RPBE run on Ti3Ni7 [C2/m], (510) surface (remark: on (510), next to Ni and Ti) finished: energy of H2's fragments side by side in RPBE = -1.10 eV